Simulation summary

At the r2SCAN ΔSCF on r2SCAN+rVV10 geometries level, a surface Hf atom (bonded to 5 O, and to F of the adsorbate; 0.8 Å below the adsorbate-free surface's top heavy atom) beside reacted F2 (split into 2 × F (on Hf)) on bare m-HfO2(001) surface (adsorbate coverage of 0.95 per nm²) (remark: its lab check passed, but had no case like this; the surface is metastable, as it has a lower form; other products may be lower; less sure for a transition metal in a compound) shows a hafnium 4f7/2 core-electron binding energy shift (ΔCEBE) from the same level in the substrate of -0.03 eV, a Hf 4f7/2 initial-state shift vs. the substrate line of -0.39 eV and a relaxation contribution to the Hf 4f7/2 chemical shift with respect to the substrate peak of 0.36 eV.